Sn_6 on single-layer MoTe2, non-reacted adsorption configuration by rev-vdW-DF2 (remark: the same calculation in r2SCAN+rVV10 missed its lab check; the flat form isn't level) -> flat-lying to heaped or upright conversion energy -1.15 eV
Mg_4 cluster on a 1T-HfS2 monolayer, non-reacted adsorption configuration by r2SCAN+rVV10 (remark: this method missed its lab check; the flat form isn't level) -> flat-lying to heaped or upright conversion energy -0.21 eV
a 4-atom Au cluster on TiN(111), with a full layer of F in the places of the next N, unreacted with the surface by RPBE (remark: the same calculation in r2SCAN+rVV10 missed its lab check; a larger cell may hold a lower, longer shape; rests on an intact structure that is metastable against reacting with the surface; an idealized termination) -> flat-lying to heaped or upright conversion energy -0.09 eV
In_6 adsorbed on pristine rutile TiO2(110), non-reacted adsorption configuration by HSE06+D3(BJ)//r2SCAN+rVV10 (remark: the same calculation in r2SCAN+rVV10 missed its lab check; a larger cell may hold a lower, longer shape; the program warned about an electronic state; depends on the slab's thickness; the flat form isn't level) -> flat-lying to heaped or upright conversion energy 0.17 eV
Co_4 supported on non-terminated Si(100) with a p(2×2) buckled-dimer structure, non-reacted adsorption configuration by r2SCAN+rVV10 (remark: this method missed its lab check; an atom lies within the surface; may include a change of the surface itself; the two forms lie at unlike depths, so it's no preference of shape; rests on an intact structure that is metastable against reacting with the surface; its magnetic state differs between methods; the flat form isn't level) -> flat-lying to heaped or upright conversion energy 1.62 eV
clean W-terminated WC(0001) surface with an adsorbed In_2 cluster, non-reacted adsorption configuration by r2SCAN+rVV10 (remark: this method missed its lab check) -> flat-lying to heaped or upright conversion energy 1.67 eV
2-atom cluster of niobium on an α-cristobalite SiO2(101) slab terminated with 4.9 single silanols nm⁻², non-reacted adsorption configuration by HSE06+D3(BJ)//r2SCAN+rVV10 (remark: the same calculation in r2SCAN+rVV10 missed its lab check; rests on an intact structure that is metastable against reacting with the surface) -> flat-lying to heaped or upright conversion energy 0.15 eV
Mg_6 on single-layer MoSe2, non-reacted adsorption configuration by r2SCAN+rVV10 (remark: this method missed its lab check; a larger cell may hold a lower, longer shape; rests on an intact structure that is metastable against reacting with the surface) -> flat-lying to heaped or upright conversion energy 0.00 eV
a 5-atom Mg cluster on bare C54-TiSi2(001), unreacted with the surface by r2SCAN+rVV10 (remark: this method missed its lab check; rests on an intact structure that is metastable against reacting with the surface; the thin slab distorts; the surface is metastable, as it has a lower form) -> flat-lying to heaped or upright conversion energy 0.37 eV
Pt_2 cluster on a 1T-PtSe2 monolayer, non-reacted adsorption configuration by rev-vdW-DF2 (remark: the same calculation in r2SCAN+rVV10 missed its lab check; rests on an intact structure that is metastable against reacting with the surface) -> flat-lying to heaped or upright conversion energy 1.03 eV
Co_3 on hydroxylated m-HfO2(-111) (2.3 terminal and 2.3 bridging OH groups per nm²), non-reacted adsorption configuration by GGA-PBEsol (remark: the same calculation in r2SCAN+rVV10 missed its lab check; rests on an intact structure that is metastable against reacting with the surface) -> flat-lying to heaped or upright conversion energy 0.47 eV
MgO(100)-supported Re_4 cluster (bare support), non-reacted adsorption configuration by HSE06+D3(BJ)//r2SCAN+rVV10 (remark: the same calculation in r2SCAN+rVV10 missed its lab check; the program warned about an electronic state) -> flat-lying to heaped or upright conversion energy 0.83 eV
clean m-WO3(001) surface with an adsorbed Cu_6 cluster, non-reacted adsorption configuration by GGA-PBEsol (remark: the same calculation in r2SCAN+rVV10 missed its lab check; the flat form isn't level) -> flat-lying to heaped or upright conversion energy -0.87 eV
niobium cluster (n = 6) on a bare TaN(100) substrate in the distorted cubic phase, non-reacted adsorption configuration by RPBE (remark: the same calculation in r2SCAN+rVV10 missed its lab check; rests on an intact structure that is metastable against reacting with the surface; a soft, vacancy-free slab, unlike the real crystal) -> flat-lying to heaped or upright conversion energy 1.16 eV
a 3-atom Mg cluster on bare GaAs(110), unreacted with the surface by rev-vdW-DF2 (remark: the same calculation in r2SCAN+rVV10 missed its lab check; may include a change of the surface itself; the flat form isn't level) -> flat-lying to heaped or upright conversion energy 1.46 eV
cluster of 6 In atoms on Ag(111), non-reacted adsorption configuration by r2SCAN+rVV10 (remark: this method missed its lab check; a larger cell may hold a lower, longer shape) -> flat-lying to heaped or upright conversion energy 0.77 eV
4-atom Ni cluster on β-Si3N4(10-10) with 4.5 NH2 and 4.5 NH per nm², non-reacted adsorption configuration by GGA-PBEsol (remark: the same calculation in r2SCAN+rVV10 missed its lab check; an atom lies within the surface; a lower flat form between the capping groups may have been missed) -> flat-lying to heaped or upright conversion energy -0.63 eV
RuO2(110)-supported Pt_2 cluster (bare support), non-reacted adsorption configuration by r2SCAN+rVV10 (remark: this method missed its lab check; the slab's magnetism may be an artefact; the heaped form may be barely stable, or a saddle) -> flat-lying to heaped or upright conversion energy 1.77 eV
cluster of 6 Sb atoms on W(110) precovered with 0.5 ML of O at threefold sites in a (2×1) pattern, non-reacted adsorption configuration by RPBE (remark: the same calculation in r2SCAN+rVV10 missed its lab check; the flat form isn't level) -> flat-lying to heaped or upright conversion energy 0.28 eV
supported Mn_5 cluster on bare β-phase Mo2N(001), non-reacted adsorption configuration by RPBE (remark: the same calculation in r2SCAN+rVV10 missed its lab check; rests on an intact structure that is metastable against reacting with the surface) -> flat-lying to heaped or upright conversion energy 0.45 eV
4-atom Nb cluster on hydroxylated α-Al2O3(0001), with 15.3 bridging OH per nm², non-reacted adsorption configuration by rev-vdW-DF2 (remark: the same calculation in r2SCAN+rVV10 missed its lab check; may include a change of the surface itself; rests on an intact structure that is metastable against reacting with the surface) -> flat-lying to heaped or upright conversion energy -0.20 eV
a 6-atom Sn cluster on Mo(110), with half a layer of O in threefold hollows (2×1), unreacted with the surface by GGA-PBEsol (remark: the same calculation in r2SCAN+rVV10 missed its lab check; a larger cell may hold a lower, longer shape; rests on an intact structure that is metastable against reacting with the surface) -> flat-lying to heaped or upright conversion energy 0.45 eV
a 5-atom Fe cluster on a free monolayer of MoS2, with one top S in 16 missing, unreacted with the surface by r2SCAN+rVV10 (remark: this method missed its lab check; the flat form isn't level) -> flat-lying to heaped or upright conversion energy -1.37 eV
TaC(100)-supported Nb_5 cluster (bare support), non-reacted adsorption configuration by r2SCAN+rVV10 (remark: this method missed its lab check) -> flat-lying to heaped or upright conversion energy -0.01 eV